Calculated properties

Compound & Space group & Case & Theory & Remark & Result \\
\hline
TiBrCl & P4/nmm, #129 & - & SevenNet-l3i5 (machine-learned potential) & without LO-TO splitting & ω$_{max}$(Γ) 228 cm⁻¹ \\
MnPTe$_3$ & C2/m, #12 & -3% (001) biaxial strain & DFT (LDA) & - & theoretical electronic band gap 0.0 eV \\